| formula | symmetry | theory | modulus of elasticity in shear [GPa] | Young's modulus E [GPa] | Poisson's ratio (μ) | crystallographic density D_x [g/cc] | bulk modulus of elasticity [GPa] | universal anisotropy factor A_U |
|---|---|---|---|---|---|---|---|---|
| orthorhombic V2MnGe | #40 | DFT-r2SCAN | 102 | 245 | 0.20 | 7.33 | 138 | 0.17 |
| monoclinic NaAlW2O8 | #15 | DFT-r2SCAN | 23.3 | 59.5 | 0.27 | 5.40 | 36.2 | 2.8 |
| tetragonal Fe3Co4Ga | #123 | DFT-r2SCAN | 114 | 290 | 0.27 | 8.56 | 205 | 0.57 |
| CsLiLa2O4 | Cmcm | DFT-r2SCAN | 35.4 | 92.3 | 0.30 | 5.62 | 78.6 | 0.54 |